Heusler Co₂HfSn
functional: r2SCAN
formation enthalpy: -0.4 eV/atom

Zr3Fe4Si4 [Immm]
functional: r2SCAN
formation enthalpy: -0.6 eV/atom

Mg2Pt2In [C2/c]
functional: r2SCAN
formation enthalpy: -0.7 eV/atom

Cs₂ZrAg₂Po₄ [C222, No. 21]
functional: r2SCAN+rVV10
formation enthalpy: -0.7 eV/atom

HfSnS₂ [R3̄m, No. 166]
functional: r2SCAN
formation enthalpy: -1.2 eV/atom

monoclinic Zn₃(BO₃)₂
functional: r2SCAN
formation enthalpy: -2.1 eV/atom

K₃Ho₃PaS₈ [R3̄m, No. 166]
functional: r2SCAN+rVV10
formation enthalpy: -2.1 eV/atom

Au₈Zn₃Al₂ [Cmmm, No. 65]
functional: r2SCAN
formation enthalpy: -0.2 eV/atom

HfFeRuSi [F-43m]
functional: r2SCAN
formation enthalpy: -0.5 eV/atom

Zr₂Si₂TeSe [P4mm, No. 99]
functional: r2SCAN
formation enthalpy: -1.0 eV/atom

MnSnO(PO₄) [P1̄, No. 2]
functional: r2SCAN+U
formation enthalpy: -2.2 eV/atom

NiRhPt6 [P4/mmm]
functional: r2SCAN
formation enthalpy: -0.1 eV/atom

ScTi₅Fe₆ [Immm, No. 71]
functional: r2SCAN
formation enthalpy: -0.2 eV/atom

V₆Ga₅ [P6₃/mmc, No. 194]
functional: r2SCAN
formation enthalpy: -0.3 eV/atom

Hf₂GaC [R3m, No. 160]
functional: r2SCAN
formation enthalpy: -0.8 eV/atom

Ti₂Ni₂CuAl₅ [P4/mbm, No. 127]
functional: r2SCAN
formation enthalpy: -0.5 eV/atom

CePu₂O₆ [P3̄m1, No. 164]
functional: r2SCAN
formation enthalpy: -3.6 eV/atom

Na₂LiInI₆ [R3, No. 146]
functional: r2SCAN+rVV10
formation enthalpy: -1.1 eV/atom

C₁₅H₁₆INORu [P1̄, No. 2]
functional: r2SCAN+rVV10
formation enthalpy: -0.1 eV/atom

TaNbPt₂ [Cmmm, No. 65]
functional: r2SCAN
formation enthalpy: -0.7 eV/atom

Sr₂La₂Mn₄O₁₁ [I4/mmm, No. 139]
functional: r2SCAN+U
formation enthalpy: -2.8 eV/atom

La₂Zn₅Ge [Cmcm, No. 63]
functional: r2SCAN
formation enthalpy: -0.5 eV/atom

Rh12ZnB6 [Im-3]
functional: r2SCAN
formation enthalpy: -0.3 eV/atom

Hf₂Ru₃Ga [P4/mmm, No. 123]
functional: r2SCAN
formation enthalpy: -0.7 eV/atom